Computed values

Crystal, Symmetry, Method, Average distance from the Te site to its first coordination shell [Å]
BiSbTe3, #12, r2SCAN+D3(BJ), 2.953